First-principles data

| compound | system | theory | remark | TS energy shift, covered minus clean surface, gas-referenced [eV] |
|---|---|---|---|---|
| SiH$_2$I$_2$* → SiHI$_2$* + H* on Ru/Si-terminated CsCl-type RuSi(110) with 14.4 Si/nm² preadsorbed | surface cell area 0.97 nm² | rev-vdW-DF2 | this method missed its lab check on clean surfaces' barriers; the surface itself rearranges; it binds differently on the clean surface; the clean surface's value is doubtful | 1.62 |